HfSiO4(100) covered by Sn(100)
functional: r²SCAN+rVV10 with HSE06 band edges
n-type barrier height: 2.64 eV

GaAsP (81.25% P)/ZnSSe (62.5% Se) heterojunction, (110) orientation, at the in-plane lattice constant of ZnS0.9375Te0.0625
functional: HSE06 + spin-orbit coupling
barrier height for holes going from GaAs0.1875P0.8125 to ZnS0.375Se0.625: 0.660 eV
calculated bandgap of GaAs0.1875P0.8125: 1.958 eV
calculated bandgap of ZnS0.375Se0.625: 2.637 eV

Cmcm YGe(001) on R3m MoS2(0001)
functional: r²SCAN+rVV10
remark: this method failed a lab check: work of separation
work of separation W_sep: 0.76 J m-2

BaAgP(10-10)/BaZnOS(010) heterojunction
functional: r²SCAN+rVV10 with HSE06 band edges
barrier height for holes going from BaAgP to BaZnOS: 2.75 eV
barrier height for electrons going from BaZnOS to BaAgP: 0.11 eV

GaN/a-Y0.6Hf0.4O1.7 interface
functional: r²SCAN with hybrid band edges
remark: a learned potential made the glass
barrier height for holes going from GaN to Y0.6Hf0.4O1.7: 1.146 eV

Pt alloyed with Fe (T = 650 K)
functional: r²SCAN
free energy of solute segregation to grain boundaries: 0.077 eV
E_seg,min: -0.118 eV
excess volume per solute atom: -2.257 Å3

MgGeAs2(001)/SmSF(001) heterojunction
functional: r²SCAN+rVV10 with HSE06 band edges
remark: 4f levels left out
barrier height for holes going from MgGeAs2 to SmSF: 1.97 eV
barrier height for electrons going from SmSF to MgGeAs2: 1.44 eV

hexagonal MoTe2(0001)/CaTa4O11(11-20) interface
functional: r²SCAN+rVV10
work of separation W_sep: 0.33 J m-2
d_min (film–substrate): 3.01 Å
interface dipole (ID): -1.62 eV

film of Ir2Si on Si(001), with Al segregation
functional: r²SCAN with HSE06 band edges
remark: this method failed its lab check
n-type barrier height: 0.70 eV
p-type barrier height: 0.42 eV

PdSi on ZnTe(110)
functional: r²SCAN
interfacial energy: 0.76 J m-2

MnAl(001)/FeCo(110) interface
functional: r²SCAN+rVV10
work of separation W_sep: 3.82 J m-2
d_min (film–substrate): 2.42 Å

ZnSiAs2(110)/AlGaAs2(112) [zincblende (110)] heterojunction, coincidence cell 3
functional: r²SCAN+rVV10
remark: not checked against measurements
barrier height for holes going from ZnSiAs2 to AlGaAs2: 0.15 eV
barrier height for electrons going from AlGaAs2 to ZnSiAs2: 0.10 eV

GeO2 on Ge(111) with Sb incorporated on Ge sites at the interface, incorporated dose: 1.79x10^14 at/cm2
functional: HSE06
remark: another sort of site lies lower; includes band bending; an idealized interface; this method failed its lab check
electron potential energy step due to the dopant, GeO2 side minus Ge side: -0.44 eV

Cmc21 Mg2PN3(100) on P4/ncc Sr3SiO5(110)
functional: r²SCAN+rVV10 with HSE06 band edges
barrier height for holes going from Mg2PN3 to Sr3SiO5: 2.24 eV
barrier height for electrons going from Sr3SiO5 to Mg2PN3: 1.78 eV

ZrRh3(110)/AlGaAs2(100) [zincblende (110)] interface
functional: r²SCAN+rVV10
d_min (film–substrate): 2.26 Å
interface dipole (ID): -0.10 eV

film of Zr on ZnO(000-1)
functional: r²SCAN
interfacial energy: -6.73 J m-2

IrPb on amorphous ZrO2
functional: r²SCAN
remark: a learned potential made the glass
workfunction of the detached gate metal: 3.869 eV
unrelaxed work of adhesion: 0.190 J m-2

1L-GaSe contacted by AuAl2(111)
functional: r²SCAN+rVV10
rigid work of separation: 0.377 J m-2
interfacial separation d_int: 2.845 Å
contact work function: 4.410 eV
vacuum level shift on adding the 2D layer: -0.351 eV

rock-salt NbN(100)/Ba3As2O8(01-12) interface
functional: r²SCAN+rVV10
remark: this method failed a lab check: work of separation
work of separation W_sep: 0.94 J m-2

P41212 Ti5Si4(001) on Pmn21 Cu2MgSiSe4(110)
functional: r²SCAN+rVV10
d_min (film–substrate): 2.28 Å
interface dipole (ID): -0.88 eV

MgO(001) covered by Cu3Au(111)
functional: r²SCAN+rVV10 with HSE06 band edges
n-type barrier height: 4.07 eV

Cu(111) contact to MgF2(110)
functional: r²SCAN+rVV10 with HSE06 band edges
remark: this method failed a lab check: a barrier's change between two metals on one substrate
n-type barrier height: 2.95 eV
p-type barrier height: 6.68 eV

interfacial phosphorus impurity on silicon lattice sites, NiSi2(110) on Si(110), incorporated dose: 1.59x10^14 at/cm2
functional: r²SCAN
remark: a nearly equal site gives another shift; an idealized interface; this method failed its lab check
site energy w.r.t. the main interface site (substitutional, bulk-like Si): 0.52 eV
relative energy when substituting for Si in the 5th Si atomic layer (main interface site = 0): 0.44 eV
substitutional impurity energy in the third atomic plane of silicon, referenced to the principal interface site: 0.28 eV
site energy when replacing a host atom in the second silicon atomic layer, with the main interface site taken as zero: 0.00 eV
energy difference ΔE for Si-site substitution in the first Si atomic layer, measured from the main interface site: 0.09 eV
E(Si site, bulk NiSi2) − E(main interface site): 0.81 eV

Fm-3m K2S(111) on P-3m1 Ge2As2Te5(0001)
functional: r²SCAN+rVV10
work of separation W_sep: 0.23 J m-2
d_min (film–substrate): 3.41 Å
interface dipole (ID): -1.02 eV

LaS(100)/HfGeO4(001) interface
functional: r²SCAN+rVV10
d_min (film–substrate): 2.19 Å
interface dipole (ID): -1.90 eV

crystalline W3Zn in contact with a-Al2O3, with 2 O/nm² at the interface
functional: r²SCAN with HSE06 band edges
remark: a learned potential made the glass; doubtful
p-type barrier height: 4.259 eV

film of Ta2Co on 3C-SiC(001)
functional: r²SCAN
interfacial energy: 1.92 J m-2

F-43m BP(110) on P213 ZrOS(110)
functional: r²SCAN+rVV10
work of separation W_sep: 1.22 J m-2
d_min (film–substrate): 1.54 Å
interface dipole (ID): 1.17 eV

film of YS on O-terminated diamond(110)
functional: r²SCAN
interfacial energy: -5.51 J m-2

4H-SiC/a-Tm0.8Si0.2O1.37N0.15 interface
functional: dielectric-dependent PBE0
remark: a learned potential made the glass; 4f levels left out
calculated E_g,ins: 5.124 eV

Cmc21 Y3GaO6(110) on I4/mmm Bi2O2Te(112)
functional: r²SCAN+rVV10
work of separation W_sep: 1.07 J m-2
d_min (film–substrate): 2.26 Å
interface dipole (ID): -0.72 eV

NbSi2(10-10)/Cu3VSe4(110) interface
functional: r²SCAN+rVV10
d_min (film–substrate): 2.20 Å
interface dipole (ID): -0.88 eV